Computed values

We ran r²SCAN on the (0 1 0) face of W2GeSi3 in Amm2 (slab thickness = 6.9 Å) and found that its computed band gap Eg is 0.0 eV.
When the (0 1 0) face of InScYN3 in Imm2 (slab thickness = 7.0 Å) is calculated with HSE03, the computed band gap Eg is 2.1 eV.
When MoSeTe in P-3m1 is calculated with LDA, the computed band gap Eg is 0.3 eV.
When the (11-20) face of SnGeSi4 in P3m1 (slab thickness 4.0 Å, H-passivated) is calculated with HSE06@PBE, the computed band gap Eg is 2.7 eV.